DFT results

According to r2SCAN meta-GGA, the (104) surface of MnFe5 in Amm2 has a surface energy of 2.28 J m⁻².

At the r2SCAN meta-GGA level, the Ba₃Cu₄As₄(111) surface in C2/m (remark: perhaps lowered by a distortion) shows a surface energy of 0.62 J m⁻².

At the r2SCAN+rVV10 level, the LaAl(111) surface in Cmcm shows a surface energy of 1.21 J m⁻².

According to r2SCAN+rVV10, the Hg₅Pb(130) surface in Pmmn has a surface energy of 0.44 J m⁻².

At the r2SCAN meta-GGA level, the LiVN₂(021) surface in Pna2₁ (remark: may be polar) shows a surface energy of 1.66 J m⁻².

According to r2SCAN+rVV10, the CuBe₂GaTe₄(110) surface in I4̄ (remark: may be polar) has a surface energy of 0.60 J m⁻².

At the r2SCAN meta-GGA level, the Rh₂Au(011̄2) surface in P3̄m1 shows a surface energy of 1.68 J m⁻².

At the DFT (PBEsol) level, the HgPd₂Te₃(0001) surface in P3̄m1 shows a surface energy of 0.30 J m⁻².